Calculated properties

| Compound | Symmetry | Case | Method | Remark | Result | observed |
|---|---|---|---|---|---|---|
| MoSi2-type Zr₂Pd | - | - | LDA | - | average DOS within approximately ±0.2 eV of the Fermi level 0.726 states/eV per atom; mean Fermi velocity ⟨v_F⟩ 4.047 10⁵ m/s | - |
| C10H2I2O2S2 | P21/c | at 4.5 GPa | rVV10 | - | directionally averaged hole effective mass (harmonic mean) 2.289 mₑ | - |
| tetragonal MoB | - | - | mBEEF | - | average DOS within approximately ±0.2 eV of the Fermi level 0.307 states/eV per atom | - |
| chalcopyrite CdGeAs₂ | - | biaxially strained by -2.4% in the (100) plane | B3LYP | doubtful: the gap is so narrow that the bands may be crossed or inverted | theoretical direct gap E_g,dir 0.096 eV | unstrained CdGeAs2 (I-42d): band gap = 0.53 eV (0 K) |